monoclinic BaSn$_{2}$S$_{3}$ (#11)
functional: r2SCAN+rVV10
electrons per atom (filled shells, Ba 5p): 6.0
band centre from the valence band top (filled shells, Ba 5p): -12.72 eV
electrons per atom (filled shells, Sn 5s): 1.7
band centre from the valence band top (filled shells, Sn 5s): -5.62 eV
electrons per atom (filled shells, Sn 5p): 1.9
electrons per atom (filled shells, S 3p): 4.9

rhombohedral SrNiPd$_{2}$Ga$_{4}$ (#166)
functional: r²SCAN
electrons per atom (filled shells, Ni 3d): 8.9
band centre from the Fermi level (filled shells, Ni 3d): -1.99 eV
electrons per atom (filled shells, Pd 4d): 9.3
band centre from the Fermi level (filled shells, Pd 4d): -3.74 eV
electrons per atom (filled shells, Ga 4s): 1.2
band centre from the Fermi level (filled shells, Ga 4s): -6.67 eV

C3H18ClLaNO13P3 (Cc)
functional: r2SCAN+rVV10
electrons per atom (filled shells, N 2p): 3.0
band centre from the valence band top (filled shells, N 2p): -6.39 eV
electrons per atom (filled shells, H 1s): 0.5
band centre from the valence band top (filled shells, H 1s): -5.61 eV
electrons per atom (filled shells, La 5d): 1.1
band centre from the valence band top (filled shells, La 5d): -3.23 eV

Pt2TiSn (Cmcm)
functional: r²SCAN
electrons per atom (filled shells, Pt 5d): 9.0
band centre from the Fermi level (filled shells, Pt 5d): -3.94 eV
electrons per atom (filled shells, Ti 3d): 2.7
band centre from the Fermi level (filled shells, Ti 3d): -2.74 eV
electrons per atom (filled shells, Sn 5s): 1.5
band centre from the Fermi level (filled shells, Sn 5s): -7.82 eV

orthorhombic ordered SbTe$_{0.5}$S$_{2.5}$ (#63)
functional: r2SCAN+rVV10
electrons per atom (filled shells, Sb 5s): 1.9
band centre from the valence band top (filled shells, Sb 5s): -8.23 eV
electrons per atom (filled shells, Sb 5p): 2.3
electrons per atom (filled shells, Te 5s): 1.9
band centre from the valence band top (filled shells, Te 5s): -11.79 eV
electrons per atom (filled shells, Te 5p): 3.1

tetragonal Y$_{2}$AgGa$_{9}$ (#123)
functional: r²SCAN
electrons per atom (filled shells, Y 4d): 2.4
band centre from the Fermi level (filled shells, Y 4d): -2.73 eV
electrons per atom (filled shells, Ag 4d): 9.7
band centre from the Fermi level (filled shells, Ag 4d): -5.62 eV
electrons per atom (filled shells, Ga 4s): 1.1
band centre from the Fermi level (filled shells, Ga 4s): -6.06 eV

rhombohedral Ba$_{4}$ZnIr$_{3}$O$_{12}$ (#166)
functional: r²SCAN
electrons per atom (filled shells, Ba 5p): 5.9
band centre from the Fermi level (filled shells, Ba 5p): -12.07 eV
electrons per atom (filled shells, Zn 3d): 9.9
band centre from the Fermi level (filled shells, Zn 3d): -5.84 eV
electrons per atom (filled shells, Ir 5d): 6.5
band centre from the Fermi level (filled shells, Ir 5d): -4.56 eV

monoclinic ordered CoTe$_{1.5}$Se$_{0.5}$ (#12)
functional: r2SCAN+rVV10
electrons per atom (filled shells, Co 3d): 7.9
band centre from the Fermi level (filled shells, Co 3d): -1.67 eV
electrons per atom (filled shells, Te 5s): 1.9
band centre from the Fermi level (filled shells, Te 5s): -11.56 eV
electrons per atom (filled shells, Te 5p): 4.1
band centre from the Fermi level (filled shells, Te 5p): -3.39 eV

triclinic Cu$_{2}$Co(AsO$_{4}$)$_{2}$ (#2)
functional: r2SCAN+U
electrons per atom (filled shells, Cu 3d): 9.2
band centre from the valence band top (filled shells, Cu 3d): -3.47 eV
electrons per atom (filled shells, Co 3d): 7.2
band centre from the valence band top (filled shells, Co 3d): -2.76 eV
electrons per atom (filled shells, As 4s): 0.5
band centre from the valence band top (filled shells, As 4s): -9.25 eV

monoclinic C$_{6}$H$_{6}$CuN$_{8}$O$_{4}$ (#14)
functional: r2SCAN+rVV10
electrons per atom (filled shells, N 2p): 2.9
band centre from the valence band top (filled shells, N 2p): -4.94 eV
electrons per atom (filled shells, H 1s): 0.6
band centre from the valence band top (filled shells, H 1s): -6.64 eV

tetragonal Sr$_{4}$InP (#123)
functional: r²SCAN
electrons per atom (filled shells, In 5s): 1.6
band centre from the Fermi level (filled shells, In 5s): -5.08 eV
electrons per atom (filled shells, In 5p): 3.9
band centre from the Fermi level (filled shells, In 5p): -0.70 eV
electrons per atom (filled shells, P 3p): 4.9
band centre from the Fermi level (filled shells, P 3p): -2.44 eV

rhombohedral Cs$_{2}$Li$_{2}$ZnF$_{6}$ (#166)
functional: r²SCAN
electrons per atom (filled shells, Cs 5p): 5.9
band centre from the valence band top (filled shells, Cs 5p): -5.19 eV
electrons per atom (filled shells, Zn 3d): 10
band centre from the valence band top (filled shells, Zn 3d): -2.34 eV
electrons per atom (filled shells, F 2p): 5.8
band centre from the valence band top (filled shells, F 2p): -1.60 eV